When Sr2ScTaO6 (P21/c) (at 600 K) is calculated with r2SCAN meta-GGA, the median mean free path of heat-carrying phonons is 7.4 nm, the median group velocity vg of the heat carriers is 2.9 km/s and the median phonon lifetime (heat-carrying modes) is 2.6 ps.
We ran r2SCAN+rVV10 on BeHgTe2 (I-42d) (300 K) and found that its median mean free path of heat-carrying phonons is 110 nm, its median group velocity vg of the heat carriers is 1.6 km/s and its median phonon lifetime (heat-carrying modes) is 50 ps.
When tetragonal thallium indium telluride (I4/mcm) (300 K) is calculated with r2SCAN+rVV10, the median mean free path of heat-carrying phonons is 3.8 nm, the median group velocity vg of the heat carriers is 1.2 km/s and the median phonon lifetime (heat-carrying modes) is 3.3 ps.
When Al3Mo (C2/m) (300 K) is calculated with r2SCAN meta-GGA, the median mean free path of heat-carrying phonons is 40 nm, the median group velocity vg of the heat carriers is 4.1 km/s and the median phonon lifetime (heat-carrying modes) is 8.3 ps.
We ran r2SCAN+U on Cr4Co3LaO12 (Im-3) (300 K) and found that its median mean free path of heat-carrying phonons is 90 nm, its median group velocity vg of the heat carriers is 4.0 km/s and its median phonon lifetime (heat-carrying modes) is 16 ps.
We ran r2SCAN meta-GGA on Co21Ge2B6 (Fm-3m) (300 K) and found that its median mean free path of heat-carrying phonons is 50 nm, its median group velocity vg of the heat carriers is 2.9 km/s and its median phonon lifetime (heat-carrying modes) is 12 ps.
We ran r2SCAN meta-GGA on Li7NbO6 (R3) (at 300 K) and found that its median mean free path of heat-carrying phonons is 19 nm, its median group velocity vg of the heat carriers is 4.4 km/s and its median phonon lifetime (heat-carrying modes) is 4.4 ps.
When VTi2O4 (Fdd2) (600 K) is calculated with r2SCAN+U, the median mean free path of heat-carrying phonons is 16 nm, the median group velocity vg of the heat carriers is 4.0 km/s and the median phonon lifetime (heat-carrying modes) is 3.7 ps.